Simulation summary

According to N12-SX, AuSr2Sb (space group I4/mmm, tetragonal) has a theoretical energy gap of 0.79 eV.
According to rev-vdW-DF2, aluminium monoselenide (space group C2/m, monoclinic) has a wavenumber of the lowest-lying optical phonon at the Brillouin zone centre (negative if imaginary) of 111.1 cm-1.
According to HSE06+D3(BJ), TlSiS3 (space group P-31m, trigonal) (biaxially strained by +1% in the (0001) plane) has an atomic volume of 21.7 Å³ per atom.
At the PET-MAD-S 1.6 (machine-learned potential) level, Ti3Ge5As (space group C2, monoclinic) (remark: without LO-TO splitting) shows a highest optical phonon frequency at Γ of 279 cm-1.
At the LDA level, CSi3 (space group P2/m, monoclinic) shows a DOS near EF (about ±0.2 eV) of 0.185 states/eV per atom.
According to AK13, Bi2LuNaO6 (space group R3, rhombohedral) has a hole effective mass (harmonic mean over directions) of 1.857 m0.
At the MEAM (force field) level, Pd4Mo (space group R-3m, rhombohedral) (biaxially strained by -0.75% in the (0001) plane) (remark: without LO-TO splitting) shows a highest optical phonon frequency at Γ of 260 cm-1.
At the PET-OMat-S (machine-learned potential) level, Mg5S2SeTe2 (space group Cm, monoclinic) shows a ΔHf of -1.14 eV per atom.
At the PBEsol level, NiSrSeO6 (space group P312, trigonal) (remark: doubtful) shows a direction-averaged optical dielectric constant of 5.997 and a zero-frequency electronic refractive index (directional average) of 2.449.
At the HSE06 level, SnMoW (space group I4/mmm, tetragonal) (external pressure of 3 GPa) shows a wavenumber of the lowest-lying optical phonon at the Brillouin zone centre (negative if imaginary) of 66.68 cm-1.
According to PBEsol, TiMoGeC3 (space group P3m1) (-0.8% biaxial strain in the (0001) plane) (remark: without LO-TO splitting) has a highest optical phonon frequency at Γ of 797 cm-1.
At the r2SCAN level, ZnMg4O5 (space group I4/mmm, tetragonal) (external pressure of 3 GPa) shows a theoretical minimum direct band gap of 4.643 eV.
According to PBEsol, AlZnRhIr (space group F-43m, cubic) (biaxially strained by -0.8% in the (110) plane) has a wavenumber of the lowest-lying optical phonon at the Brillouin zone centre (negative if imaginary) of 176.0 cm-1.
According to PBEsol, Ag2CuNi9 (space group C2/m, monoclinic) (remark: doubtful: it relaxed to a cell whose proportions differ from the given one's by over 8%) has an atomic volume of 11.6 Å³ per atom.
At the HLE17 level, Cu3RbSe2 (space group P-3m1, trigonal) shows a theoretical energy gap of 2.80 eV.
At the PET-MAD-S 1.6 (machine-learned potential) level, SnPbSi2O8 (space group Cmm2) shows a Voigt–Reuss–Hill shear modulus of 114.0 GPa, an isotropic Young's modulus in the Voigt–Reuss–Hill (VRH) scheme of 290.1 GPa, a Poisson's ratio (Hill) of 0.273, a polycrystalline P-wave velocity of 7.275 km/s, a shear sound speed (polycrystalline) of 4.066 km/s and a Debye characteristic temperature from elastic data of 620.6 K.